Calculated properties

At the DD-r2SCAN level, a N-on-O substitution in ferroelectric orthorhombic hafnia (O site in a shell of 3 Hf, mean radius 2.10 Å, charge states +2 and +1 with net moments of 1 μB and 0 μB respectively, the +2 state being metastable) (remark: such barriers missed their lab check, and real ones can be far lower) shows a Marcus capture barrier (electron capture at charge +2) of 2.09 eV and a Marcus capture barrier (hole capture at charge +1) of 0.04 eV.

According to r2SCAN, Ge on Si's site next to interstitial N in diamond cubic Si (Fd-3m) (net spin 0 μB at charge +1 and 1 μB at charge 0) (remark: other motions may carry the capture; such barriers missed their lab check, and real ones can be far lower) has a Marcus capture barrier (electron capture at charge +1) of 0.32 eV.